## Sn7Ge2Si7 (P2), neutral Sn vacancy (site 1 of 5), 32-atom cell
HISS results
remark: doubtful: a label or description may not fit the structure that was computed
electronic DOS in a window of about ±0.4 eV centered on the Fermi energy: 0.126 states/eV per atom

## Sc₃S₄ (scandium sulfide) (Cmmm), P replacing S (PS) (4-fold site), 12.5% P-doped
r²SCAN results
electronic DOS in a window of about ±0.4 eV centered on the Fermi energy: 0.181 states/eV per atom

## Ba3Mg4Zn4 (I-42m)
mBEEF results
electronic DOS in a window of about ±0.4 eV centered on the Fermi energy: 0.800 states/eV per atom

## intermetallic LaPt₃Al₂ (P6/mmm), neutral Al self-interstitial (Alᵢ), supercell size: 36 atoms
TM results
electronic DOS in a window of about ±0.4 eV centered on the Fermi energy: 0.427 states/eV per atom

## intermetallic Co₅Pt₇ (Cm)
LDA results
electronic DOS in a window of about ±0.4 eV centered on the Fermi energy: 1.202 states/eV per atom
spin polarization ratio near the Fermi energy: -40.79 %
largest local spin magnetic moment μ_spin: 1.812 μ_B

## Hf2Zn3Al3 (Pmmm), Ni substituting for Zn (next to 4 Al, 4 Hf and 4 Zn), 1 in 12
GGA-PBEsol results
remark: doubtful: the average over energy may be far from the value at the Fermi level itself, and can even change the other way
electronic DOS in a window of about ±0.4 eV centered on the Fermi energy: 0.320 states/eV per atom

## Zr₅Pb₃Se (zirconium lead selenide) (P6₃/mcm), Te replacing Se (TeSe), on 1 of 4 sublattice sites
HSE results
electronic DOS in a window of about ±0.4 eV centered on the Fermi energy: 0.354 states/eV per atom

## HfWSi (Pnma), neutral W vacancy, 24-atom cell
rev-vdW-DF2 results
electronic DOS in a window of about ±0.4 eV centered on the Fermi energy: 0.379 states/eV per atom

## PtTiNb2S8 (P3m1), neutral O interstitial, 36-atom cell
GFN1-xTB (tight binding) results
electronic DOS in a window of about ±0.4 eV centered on the Fermi energy: 0.795 states/eV per atom

## Ti₂VSi₃ (titanium vanadium silicide) (Amm2), neutral antisite Si on the Ti sublattice (Si_Ti) (site 1 of 2), supercell size: 36 atoms
r²SCAN results
electronic DOS in a window of about ±0.4 eV centered on the Fermi energy: 0.546 states/eV per atom

## alpha-MoB2 (P6/mmm), Cr substituting for Mo, 1 in 8
rMS-RPBEl results
electronic DOS in a window of about ±0.4 eV centered on the Fermi energy: 0.494 states/eV per atom
spin polarization ratio near the Fermi energy: 10.93 %
largest local spin magnetic moment μ_spin: 2.490 μ_B

## K₂TiNbO₆ (potassium titanium niobium oxide) (P4mm), Bi replacing Ti (BiTi), on 1 of 4 sublattice sites
r²SCAN+rVV10 results
electronic DOS in a window of about ±0.4 eV centered on the Fermi energy: 0.335 states/eV per atom
spin polarization ratio near the Fermi energy: -47.39 %
M_tot per cell: 2.913 μ_B
largest local spin magnetic moment μ_spin: 0.378 μ_B

## BaLaTe₂ (barium lanthanum telluride) (P4/mmm), Se replacing Te (SeTe) (next to 4 Ba and 2 La), on 1 of 16 sublattice sites
MS-PBEl results
electronic DOS in a window of about ±0.4 eV centered on the Fermi energy: 0.494 states/eV per atom

## 6H-BaFeO3 (P63/mmc), Li substituting for Fe (site 2 of 2), 1 in 6
HSEsol results
electronic DOS in a window of about ±0.4 eV centered on the Fermi energy: 0.004 states/eV per atom
M_tot per cell: 17 μ_B
largest local spin magnetic moment μ_spin: 3.922 μ_B

## intermetallic La₂PdCu₃Al₄ (C222)
vdW-DF-cx results
electronic DOS in a window of about ±0.4 eV centered on the Fermi energy: 0.665 states/eV per atom

## Ge3 Pt6 Si1 (C2/m), neutral Pt vacancy defect (VPt) (next to 3 Ge, 4 Pt and 2 Si), supercell size: 30 atoms
LDA results
electronic DOS in a window of about ±0.4 eV centered on the Fermi energy: 0.358 states/eV per atom

## Ba₂MoCrO₆ (barium molybdenum chromium oxide) (Fm3̄m), Al replacing Mo (AlMo), on 1 of 4 sublattice sites
HISS results
electronic DOS in a window of about ±0.4 eV centered on the Fermi energy: 0.070 states/eV per atom
spin polarization ratio near the Fermi energy: -99.92 %
M_tot per cell: 11 μ_B
largest local spin magnetic moment μ_spin: 2.576 μ_B

## intermetallic Sc₆Ag₅Bi (Immm), neutral Ag vacancy defect (VAg) (site 3 of 3), supercell size: 24 atoms
r²SCAN+SOC results
electronic DOS in a window of about ±0.4 eV centered on the Fermi energy: 0.936 states/eV per atom

## SrPt2B (P3212), N substituting for B, 1 in 9
HSE results
electronic DOS in a window of about ±0.4 eV centered on the Fermi energy: 0.264 states/eV per atom

## intermetallic MnIr₃ (P6̄m2), Mo replacing Mn (MoMn), on 1 of 9 sublattice sites
r²SCAN results
electronic DOS in a window of about ±0.4 eV centered on the Fermi energy: 0.900 states/eV per atom

## Nb1 S2 Se2 W1 (P3m1), neutral Nb vacancy defect (VNb) (next to 6 Se), supercell size: 48 atoms
MS1 results
electronic DOS in a window of about ±0.4 eV centered on the Fermi energy: 0.287 states/eV per atom

## VWCo₂Ge₂ (vanadium tungsten cobalt germanide) (Pmn2₁)
GGA-PBEsol results
electronic DOS in a window of about ±0.4 eV centered on the Fermi energy: 0.823 states/eV per atom
formation energy referenced to the Pnma phases of VCoGe and WCoGe: -5.711 meV/atom

## intermetallic Ca₂MgAu₃Al₄ (C222), Ge replacing Al (GeAl) (site 3 of 3), on 1 of 12 sublattice sites
BEEF-vdW results
electronic DOS in a window of about ±0.4 eV centered on the Fermi energy: 0.487 states/eV per atom

## intermetallic La₅Ru₂Zn (Fmmm), neutral Zn vacancy defect (VZn), supercell size: 32 atoms
r²SCAN results
electronic DOS in a window of about ±0.4 eV centered on the Fermi energy: 0.914 states/eV per atom

## CoPt6Sn (P4/mmm), neutral Sn vacancy, 32-atom cell
r²SCAN results
electronic DOS in a window of about ±0.4 eV centered on the Fermi energy: 0.762 states/eV per atom
M_tot per cell: 0.000 μ_B
largest local spin magnetic moment μ_spin: 2.424 μ_B

## La₂CuSi₂ (lanthanum copper silicide) (C2/m), Sn replacing Si (SnSi) (3-fold site), on 1 of 12 sublattice sites
r²SCAN results
electronic DOS in a window of about ±0.4 eV centered on the Fermi energy: 0.580 states/eV per atom

## ZrTiGeSi3 (C2221), neutral Zr vacancy, 36-atom cell
GGA-PBEsol results
electronic DOS in a window of about ±0.4 eV centered on the Fermi energy: 0.428 states/eV per atom

## PtCu6 (R-3), neutral Cu vacancy, 28-atom cell
GGA-PBEsol results
electronic DOS in a window of about ±0.4 eV centered on the Fermi energy: 0.332 states/eV per atom

## intermetallic Mg₄Y₅Ag (P4/mmm), neutral Mg vacancy defect (VMg) (8-fold site), supercell size: 40 atoms
r²SCAN+D3(BJ)-ATM results
electronic DOS in a window of about ±0.4 eV centered on the Fermi energy: 0.956 states/eV per atom

## Sr₂AgGa₃Ge₄ (strontium silver gallium germanide) (P4̄m2), neutral antisite Ag on the Ga sublattice (AgGa) (5-fold site), supercell size: 30 atoms
HSE03 results
electronic DOS in a window of about ±0.4 eV centered on the Fermi energy: 0.282 states/eV per atom

## intermetallic NbCr₄Ga (F4̄3m), Sn replacing Ga (SnGa), on 1 of 4 sublattice sites
HSE results
electronic DOS in a window of about ±0.4 eV centered on the Fermi energy: 0.360 states/eV per atom

## HfZrGe2 (R-3m)
AM05 results
electronic DOS in a window of about ±0.4 eV centered on the Fermi energy: 0.290 states/eV per atom